{"compound": "α-cristobalite SiO2(101) with OSiMe3 and OH coverages of 2.4 and 2.4 nm⁻²", "system": "C atom (in a molecule with no bond to the surface; bonded to 3 H and N; C-N 1.45 Å; one of 7 alike) of intact adsorbed Sn(NMe2)4, 0.61 nm⁻² coverage", "method": "PBEsol ΔSCF on r²SCAN+rVV10 geometries", "remark": "its lab check passed, but had no case like this; one of several forms of this termination; at best metastable, as a reacted form is lower", "EB(C 1s) (adsorbate-free surface E_vac = 0, calibrated to one experimental line) [eV]": 290.40}